crystal	space group	system	measured	functional	result
Be3ZnSe4	P-43m	-	-	HISS	calculated band-gap energy 3.93 eV
orthorhombic CaLaIrIn	Amm2	-	-	MS1	electronic DOS in a window of about ±0.2 eV centered on the Fermi energy 0.600 states/eV per atom; average electron speed at the Fermi level 3.759 10⁵ m/s
orthorhombic Ga₃AlPAs₃	Pmm2	+1% (001) biaxial strain	-	DFT (PBEsol)	ΔE vs. the undeformed cell 1.596 meV atom⁻¹; half-trace of the in-plane stress tensor (compression negative) 1.146 GPa
orthorhombic BaSr₃SbBr₅	Imm2	-	-	DFT (r2SCAN)	minimum optical phonon frequency ω_min at the Γ point (imaginary modes negative) 38.09 cm⁻¹; one-third of the trace of the high-frequency dielectric tensor 3.859; direction-averaged n(0) 1.964
C15 LaRh₂	-	-	band gap = 0 eV (a metal, no gap)	hybrid DFT (HSE06)	calculated band-gap energy 0.00 eV
orthorhombic Hg₅S₂Te₃	Imm2	-	-	Stillinger-Weber (force field)	G_Hill 16.88 GPa; isotropic Young's modulus in the Voigt–Reuss–Hill (VRH) scheme 45.55 GPa; Hill-averaged Poisson ratio 0.350; polycrystalline longitudinal elastic wave velocity vl 3.012 km s⁻¹; isotropic aggregate VS 1.448 km s⁻¹; θD from elastic constants 156.1 K
cubic Al₃Y	Pm-3m	at the lattice parameters of Mg₃Y	-	HSE12	minimum optical phonon frequency ω_min at the Γ point (imaginary modes negative) 55.50 cm⁻¹
Ca2MnO3	P-3m1	-	-	hybrid DFT (HSE06)	electron effective mass m* 0.60 m_e